Computed values

the gas-phase protolysis PtCl2(CO)2 + CH3SH → Pt(CH3S)Cl(CO)2 + HCl
functional: ωB97X-D3(BJ)
Pt-Cl distance (reacting bond in the first reactant): 2.28 Å
Pt-Cl Mayer bond order (reacting bond in the first reactant): 0.81
Hirshfeld charge on the Pt in the first reactant: 0.33 e
H-S distance (reacting bond in the second reactant): 1.34 Å
H-S Mayer bond order (reacting bond in the second reactant): 0.98

gaseous PtCl2(tmeda)⁺, doublet, cation of: dichloro(tetramethylethylenediamine)platinum
functional: ωB97X-D3(BJ)
Pt-Cl distance (center to ligand): 2.215 Å
Pt-N distance (center to ligand): 2.107 Å
Cl-Pt-Cl angle: 96 degrees
smallest Cl-Pt-N angle: 91 degrees
largest Cl-Pt-N angle: 168 degrees
N-Pt-N angle: 85 degrees